Calculated properties

compound, symmetry, functional, volume [Å³/atom]
Ge2SSe2Te, P3m1, LDA, 21